Computed values

Calculations on gaseous SbMe2 (name: dimethylantimony) with binary-encounter-Bethe (BEB) theory on Hartree-Fock orbitals with an ωB97M-V threshold (remark: not checked against measurements) yield a maximum total electron ionization cross section σ_max of 11.1 Å² and an electron energy at the ionization cross section maximum of 61 eV.
With r2SCAN+rVV10//rev-vdW-DF2, we obtain for H atom transfer from adsorbed CH2CNH to the Si-terminated NiSi2(111) surface, leaving CH2CN* (remark: the same calculation in rev-vdW-DF2 missed its lab check) an activation barrier relative to the adsorbed reactant of 1.70 eV and an apparent activation barrier, referenced to the gas-phase reactant of -0.55 eV.
Calculations on CaPtSi in #198 (geometry optimized at the r²SCAN level) with HSE06 + Boltzmann transport with a constant mean free path (remark: the same calculation in r2SCAN missed its lab check) yield a Hall carrier concentration nH at 295 K (from the magnitude of the mean RH) of 0.684 ×10²² cm⁻³ and a μ_Hall/ℓ (T = 295 K, MFP ℓ in nm) of 2.42 cm²/Vs.
With detailed balance with unit sticking on r2SCAN+rVV10//rev-vdW-DF2, we obtain for C2H4 on CsCl-structured RuSi(110), mixed Ru/Si termination (remark: the same calculation in rev-vdW-DF2 missed its lab check on binding energies) a log10(kd/s⁻¹) for desorption at 200 °C of 5.6, a log10(kd/s⁻¹) for desorption at 300 °C of 7.4 and a log10(kd/s⁻¹) for desorption at 400 °C of 8.7.
Calculations on the gas-phase reaction ZrCl3(StBu) → ZrCl3 + StBu with ωB97M(2)//PBE0-D3(BJ) (remark: not checked against measurements) yield a bond dissociation enthalpy at 298 K of 352.8 kJ mol⁻¹.
Calculations on the reaction O(surface) + F2(g) → 2 F(surface) + 1/2 O2(g) on rearranged form of fluorinated monoclinic HfO2(-111), with F, after replacing 1.5 O per nm² by 2 F each (1.31 nm² cell) with r2SCAN+rVV10 (remark: not checked against measurements; a rebuilt layer, which a real surface needn't reach) yield an integral reaction energy at this coverage, averaged from zero coverage of -4.46 eV.
Calculations on a free-standing (110) film of 3 cation layers cut from zinc blende (F-43m) ZnO (indexed on a 4.5 × 4.5 × 4.5 Å cell, bare) with HSE06 on r2SCAN+rVV10 geometries (remark: not checked against measurements) yield a surface energy (mean of both faces) of 1.06 J/m2, a ΔE vs. bulk WZ (P63mc) of 668.5 meV per cation, an energy of the crystal that it was cut from relative to the bulk wurtzite (P63mc) phase of 22.5 meV per cation and an abs. face-to-face vacuum-level offset of 0.00 eV.
With ωB97M-V//ωB97X-D3(BJ), we obtain for gaseous Nb(NMe2)2 (name: bis(dimethylamido)niobium) (remark: the doublet is spin-contaminated, so the true gap may differ much) an electronic spin-state splitting E_doublet − E_quartet of 0.22 eV.
Calculations on the gas-phase dissociative ionization e⁻ + Ge(OH) → Ge⁺ + OH + 2 e⁻ with B2GP-PLYP-D3(BJ)//ωB97X-D3(BJ) (remark: not checked against measurements) yield a 0 K thermochemical threshold energy of 11.95 eV.
Calculations on a Ga atom (bonded to 4 O at 1.80 to 1.86 Å) in amorphous 3:1:1 indium-gallium-zinc oxide (defect-free, melt-quenched sample 1) with LAK on r2SCAN geometries (remark: such values missed their lab check; a learned potential made the glass) yield a ⁷¹Ga C_Q of -14.2 MHz.
Calculations on octafluorocyclobutane adsorbed on a free monolayer of h-BN (coverage 0.74 × 10¹⁴ cm⁻², molecular state) with RPBE-D3//r2SCAN+rVV10 (remark: not checked against measurements) yield an adsorption energy (negative if bound) of -0.19 eV.
Calculations on an In atom (bonded to 5 O; to 6 O without the defect; 3.00 Å from the defect) at interstitial H (charge -1; as a hydroxyl; nearest metals Ga at 2.4 Å, Zn at 2.5 Å, In at 2.5 Å, Zn at 3.0 Å and In at 3.0 Å) in InGaZnO4 in a low-density amorphous state at 4.75 g/cm³ with LAK on r2SCAN geometries (remark: such values missed their lab check, which had only other elements; a learned potential made the glass; it may ionize in a larger cell; metals trap two of the electrons, and in HSE06 such forms are almost never as stable as charge +1) yield a ¹¹⁵In quadrupolar coupling constant C_Q of -349 MHz.
With LC-ωPBE-D3(BJ)/SMD//B3LYP-D4, we obtain for the aqueous SiCl(OH)2-Cl + HF reaction (Si-Cl cleavage) (explicit solvation by 3 further H2O, 1 mol dm⁻³ etchant, direct mechanism involving no adduct, as an alternative to the lowest route found) (remark: this method missed its lab check) an overall free-energy barrier ΔG‡ (25 °C, largest climb from the reactants or any earlier minimum) of 54.7 kJ mol⁻¹.
Calculations on the gas-phase dissociative ionization e⁻ + InI2 → InI + I⁺ + 2 e⁻ with B2GP-PLYP-D3(BJ)//ωB97X-D3(BJ) (remark: not checked against measurements) yield a 0 K thermochemical threshold energy of 11.26 eV.
With GGA-PBEsol, we obtain for Si at the Σ5 (210)[001] symmetric tilt grain boundary in fcc Rh (one solute atom per 0.81 nm²) (remark: the same calculation in r2SCAN missed its lab check) a segregation energy at the preferred site with respect to the substitutional position in bulk Rh (negative = exothermic) of -0.95 eV.
With rev-vdW-DF2 on r2SCAN+rVV10 geometries, we obtain for the reaction B-O + H2O → B-OH + H-O of one molecule with one B-O bond in amorphous Si30B8O72 (borosilicate glass, 4 B : 15 Si) (for one 1.36 Å B–O bond chosen for a low-energy transition state, attacked B bonded to 3 O, leaving O bonded to 1 B and 1 Si with a bond angle of 141°) (remark: not checked against measurements; the glass is a bond-switching model) an encounter complex energy relative to the infinitely separated molecule and glass of -0.48 eV.
Calculations on a free-standing (001) film of 6 cation layers cut from polar orthorhombic (Pca21) Hf0.5Zr0.5O2 (polar axis c, Hf and Zr in alternate planes, with 2 × (O replaced by 2 F) on each face per 26 Å² cell, faces named by its polarization as cut) with r2SCAN+rVV10 (remark: not checked against measurements; the film left that phase as it relaxed, and what it became depends on the search) yield a cation layer 1–2 spacing change vs. bulk (layer 1 at the positive polar face) of 11.4 %, a cation layer 2–3 spacing change vs. bulk (layer 1 at the positive polar face) of -8.1 %, a cation layer 3–4 spacing change vs. bulk (layer 1 at the positive polar face) of 11.6 %, a cation layer 4–5 spacing change vs. bulk (layer 1 at the positive polar face) of -8.1 % and a cation layer 5–6 spacing change vs. bulk (layer 1 at the positive polar face) of 11.4 %.
With r2SCAN+rVV10, we obtain for the reaction Si-H* + Ru(EtCp)2 → Si-Ru(EtCp)* + EtCpH (Ru(EtCp)2 = bis(ethylcyclopentadienyl)ruthenium) on 4H-SiC(0001), with one H on each top Si atom (0.98 nm² cell) (remark: not checked against measurements; on the hexagonally stacked one of this polytype's two terraces) an overall reaction energy, separated reactants to separated products of 1.59 eV.
Calculations on Ir on In's site in zinc-blende InP in F-43m (with the pure elements as reservoirs) with HSE (remark: a hybrid suits this metal reservoir poorly; not checked against measurements) yield a defect formation energy E^f for a mid-gap Fermi level of 1.93 eV, a defect charge state q (EF at midgap) of 1 e, a defect formation energy at the valence band maximum (q = +2) of 0.96 eV, a defect formation energy at the valence band maximum (q = +1) of 1.22 eV, a defect formation energy at the valence band maximum (q = 0) of 1.94 eV and a defect formation energy at the valence band maximum (q = -1) of 3.02 eV.
With rev-vdW-DF2//r2SCAN+rVV10, we obtain for the reaction OH* + BuSH → SBu* + H2O (BuSH = butanethiol) on a-Ta2O5 with an OH site density of 4.7 sites/nm² (1.27 nm² supercell) (remark: r2SCAN+rVV10 missed its lab check on barriers; a lower path may exist; one patch of a glass that a learned potential made; the slab has a lower form) a barrier height measured from the adsorbed state of 1.09 eV and a ΔE‡ relative to the separated reactants of -0.05 eV.
Calculations on Ru(CO)2* → Ru(CO)* + CO* on Ru(10-11) with harmonic transition-state theory on rev-vdW-DF2 (remark: this method missed its lab check on barriers) yield a log10 k_fwd (s⁻¹) at 200 °C of 9.2, a log10 k_fwd (s⁻¹) at 300 °C of 9.9, a log10 k_fwd (s⁻¹) at 400 °C of 10.4 and a log10 of the reverse rate constant in s⁻¹ at 300 °C, per site at unit coverages of 8.6.
With vdW-DF2, we obtain for AlCl3 on unpassivated TiN(100) (coverage 0.86 × 10¹⁴ cm⁻², molecular state) (remark: the same calculation in r2SCAN+rVV10 missed its lab check; counts from the monomer, though the vapour can be largely dimers) an adsorption energy (negative if bound) of -2.26 eV.
Calculations on an inhibitor layer of aniline (bound by aniline + OH* → C6H6N* + H2O) on a-TiO2 with an OH site density of 4.1 sites/nm² (1.46 nm² supercell) with optB88-vdW//r2SCAN+rVV10 (remark: r2SCAN+rVV10 missed its lab check on layers' densities and losses; one patch of a glass that a learned potential made) yield an incremental reaction energy per molecule from 0 to 0.7 molecules per nm² of -0.09 eV, an incremental reaction energy per molecule from 0.7 to 1.4 molecules per nm² of 0.19 eV and an incremental reaction energy per molecule from 1.4 to 2 molecules per nm² of 0.24 eV.
With ωB97M-V//PBE0-D3(BJ), we obtain for the gas-phase reaction Bi(OH)3 → Bi(OH)2 + OH (remark: not checked against measurements) a bond dissociation enthalpy at 298 K of 328.4 kJ mol⁻¹, a ΔG (298 K, 1 bar) of 279 kJ mol⁻¹, a ΔG (500 K, 1 bar) of 247 kJ mol⁻¹ and a ΔG (700 K, 1 bar) of 215 kJ mol⁻¹.